First-principles data

## copper [Fm-3m], Ca diffusion by exchange with a vacancy, on Cu's site, paired with a vacancy of Cu
r2SCAN results
Bader charge of Ca (at the transition state): 1.23 e
magnetic moment of Ca (at the transition state): 0 μB
relaxation volume (at the transition state): 12.1 Å³
shortest Ca-Cu distance (at the transition state): 2.60 Å

## zirconium disilicide [Cmcm], Ca diffusion by exchange with a vacancy, on Si's site, paired with a vacancy of Si, axes c < a < b
r2SCAN results
Bader charge of Ca (at the transition state): 1.19 e
magnetic moment of Ca (at the transition state): 0 μB
relaxation volume (at the transition state): 12.7 Å³
shortest Ca-Si distance (at the transition state): 2.77 Å
shortest Ca-Zr distance (at the transition state): 2.91 Å